According to optB88-vdW//rev-vdW-DF2, the dissociation step *RhCl(CO)₂ → *RhCl(CO) + *CO on Cl/Rh(211) with 5.6 Cl atoms per nm² already on the surface (1.07 nm² cell) (remark: the same calculation in rev-vdW-DF2 missed its lab check on clean surfaces' barriers; the layer rearranges into a higher form than its reference, and a lower one may exist) has an activation barrier from the adsorbed reactant of 0.45 eV and an energy of the transition state less that on the clean surface, both relative to the gas of 1.66 eV.
According to rev-vdW-DF2, CCC* → C2* + C* on O-precovered Ru(101̄5) (14.8 O/nm²) (1.35 nm² cell) (remark: this method missed its lab check on clean surfaces' barriers; the surface itself rearranges; the layer rearranges into a higher form than its reference, and a lower one may exist; the search may have missed a lower arrangement of the layer; only an estimate, as no saddle converged) has an activation barrier from the adsorbed reactant of 0.58 eV, a reverse activation barrier from the separately adsorbed products of 1.13 eV and an energy of the transition state less that on the clean surface, both relative to the gas of 3.32 eV.